DFT results

compound  space group  system  lab value  method  calculated minimum direct band gap [eV]
rock salt lithium chloride  Fm-3m, cubic  at 1.5 GPa  LiCl (Fm-3m) at ambient pressure: band gap 9.5 eV (approximate, exciton absorption not clearly separated, optical absorption)  GW (G0W0 from PBE)  9.376
potassium barium tin oxide (K2BaSnO4)  C2/m, monoclinic  +1.2% biaxial strain in the (100) plane  -  PBE  1.720
LiBiO3  R-3  -  LiBiO3 (Pccn): optical gap 1.8 eV (diffuse reflectance)  PBEsol  1.319
indium yttrium aluminum nitride (InYAlN3)  Cm, monoclinic  -  -  HSE06@PBE  2.247